Calculated properties

optB88-vdW//rev-vdW-DF2 predicts that SiHCl2 adsorbed on silicon-terminated PtSi(011) (lattice axes b < a < c) with a precoverage of 6.3 Cl per nm² (surface cell area 1.58 nm²) (remark: the same calculation in rev-vdW-DF2 missed its lab check on clean surfaces) has an E_f [HCl(g)/SiH4(g)/H2(g) reference] of -1.84 eV and a shift in adsorption energy vs. the clean surface (positive if weaker) of 0.88 eV.

ωB97M-V//ωB97X-D3(BJ) predicts that the gas-phase dissociation W(CO)4(PMe3) → W(CO)3(PMe3) + CO (remark: not checked against measurements) has a bond cleavage energy at 0 K of 1.89 eV.

PBEsol predicts that the band of the symmetric C-H stretch of CH3 bonded to C (mixed with the symmetric C-H stretch of CH2 bonded to two C; one mode per cell) at the reacting site after the step O-H* + Si(nPr)Cl3 → O-Si(nPr)Cl2* + HCl on OH-covered monoclinic HfO2(-111) (2.3 terminal OH nm⁻², 2.3 bridging OH nm⁻²) (cell area 1.3 nm²) (remark: the product may have lower forms) has an average bond length for the stretching mode of 1.104 angstrom.

RPBE//rev-vdW-DF2 predicts that the reaction Ru(dmbd)(CO)3* → Ru(CH3C(CH2)C(CH2)CH2)(CO)3* + H* on Ru(10-15) precovered with 5.9 CO per nm² (1.69 nm² cell, dmbd: 2,3-dimethylbutadiene) (remark: the clean surface was searched harder than the layer) has a ΔΔE_TS (covered − clean, each vs. gas phase) of 1.40 eV.

LAK on r2SCAN geometries predicts that an O atom (bonded to 1 In, 1 Ga and 1 Zn; 3.06 Å from the defect) at an O vacancy (charge 0; the missing O was bonded to 1 In, 1 Ga and 1 Zn; nearest metals Ga at 1.5 Å, In at 1.8 Å, Zn at 2.5 Å, Ga at 3.3 Å and Ga at 3.5 Å) in amorphous mixed oxide of indium, gallium and zinc in the atomic proportions 1:4:1 (remark: such values missed their lab check; a learned potential made the glass) has a ¹⁷O NMR quadrupolar coupling parameter C_Q of 4.97 MHz.

PBEsol on HSE06 geometries gives interstitial Ir in α-quartz SiO2 (space group P3221) (charge 0, spin 1/2, about C1 symmetry, nucleus: O with 2 Si at 1.63 to 2.03 Å and 1 Ir at 1.97 Å, 1.97 Å from the atom with the most spin) (remark: the sign means little, as η is near 1) a quadrupolar coupling constant χ of oxygen-17 of 4.77 MHz.

LC-ωPBE gives a dangling bond of Si3≡C• type near the SiO2/4H-SiC(1-100) interface (1.2 Å into the 4H-SiC from interface 2, total charge 0, reaction: C• + H2 → C-H + H) (remark: one path at one site in one model; the same calculation in HSE06 missed its lab check) an EIS relative to neutral DB + H2(g) of 0.02 eV, an ETS relative to neutral DB + H2(g) of 0.84 eV, a ΔEFS vs. DB⁰ + H2(g) of 0.03 eV and a total-energy change from separated reactants to separated products of 0.01 eV.

r²SCAN gives Re migration by the vacancy mechanism in RuAl (space group Pm-3m) (starting from Re on Ru's site and a vacancy of Ru, whose lowest pair has Re moved to Al's site) (remark: not checked against measurements; the host rearranges differently round the pair and the lone vacancy) an Eb(solute–vacancy), with Eb > 0 for attraction of 0.34 eV.

rev-vdW-DF2 predicts that the reaction Co(iPr-dad)2* → Co(CH3CH(CH3)NCHCNCH(CH3)CH3)(iPr-dad)* + H* on Si-terminated CoSi2(111) precovered with 0.7 iPr-dad per nm² (1.49 nm² cell, iPr-dad: 1,4-diisopropyl-1,4-diazabutadiene) (remark: this method missed its lab check on clean surfaces' barriers; any barrier to entering the layer is left out) has a transition-state level on the energy profile, with the gas-phase reactant as zero of -0.32 eV.

r2SCAN+rVV10 gives Al0.67Sc0.33N (wurtzite), Zn content 4.17% and Si content 4.17% of cation sites (0 GPa, one Al28Sc16Si2Zn2N48 quasirandom supercell, lowest of the unconstrained ferroelectric switching paths found, 48 formula units) a cell volume per cation at the saddle point of 23.28 Å^3, a c/a at the transition state of 1.527 and a calculated energy band gap (at the transition state) of 3.15 eV.

ωB97X-D3(BJ) predicts that the gas-phase ligand exchange SiH(CH3)3 + Si(CH3)3(N(CH3)2) → SiH(CH3)2(N(CH3)2) + Si(CH3)4 has a S(products) − S(reactants) at 298 K and 1 bar of -6.1 J/(mol K) and a ΔZPVE from reactants to products of 0.0 kJ mol⁻¹.

rev-vdW-DF2 gives the reaction ZrHCp2Cl* → ZrCp2Cl* + H* on Al-terminated D023-ZrAl3(110) (remark: this method puts whole depositions too far uphill) a ΔE of reaction with adsorbates at infinite separation of 0.20 eV.